crystal & space group & case & theory & result \\
\hline
BiInTi$_6$ & Amm2 & neutral Ti on the In site, simulation box of 32 atoms & DFT (r2SCAN) & avg. 1NN radial relaxation around the defect (+ outward, − inward) -0.076 Å; maximum host-atom displacement 0.109 Å \\
Bi$_3$AsSe$_3$ & P2$_1$/m & (010) slab, slab thickness = 4.2 Å & hybrid DFT (HSE06) & theoretical VBM–CBM gap 1.31 eV \\
Zr$_6$N$_5$ & C2/m & - & DFT (LDA) & density of states N(E) averaged over approximately E$_F$ ± 0.4 eV 0.370 states/eV per atom \\
Hg$_2$Cd$_2$MgTe$_5$ & Imm2 & (100) slab, slab thickness = 9.2 Å & DFT (r2SCAN) & surface energy per unit area 0.23 J/m^2 \\